baddeleyite (ZrO₂), interstitial nitrogen atom (Nᵢ), net spin 1 μB at charge 0 and 0 μB at charge -1, in a metastable form at charge 0 | DD-r2SCAN + one-dimensional multiphonon theory with HSE06 coupling (remark: one charge is never the lowest (negative U); depends on where the coupling is taken; such values missed their lab check badly, and real capture can be far faster) | direct multiphonon electron capture cross-section at 300 K, charge state 0 5e-22 cm²
wurtzite AlN (P63mc), Re on Al's site, net spin 0 μB at charge 0 and 1 μB at charge -1, in a metastable form at charge -1 | HSE06 + one-dimensional multiphonon theory (remark: from an extrapolated curve; such values missed their lab check badly, and real capture can be far faster) | direct multiphonon electron capture cross-section at 300 K, charge state 0 9.5e-16 cm² | direct multiphonon electron capture cross-section at 150 K, charge state 0 1.2e-15 cm² | direct multiphonon electron capture cross-section at 450 K, charge state 0 8.6e-16 cm² | nonradiative electron capture coefficient at 300 K, direct multiphonon emission, for a center initially in charge state 0 2e-08 cm³/s | activation energy of the electron capture cross-section near 300 K, charge state 0 -0.01 eV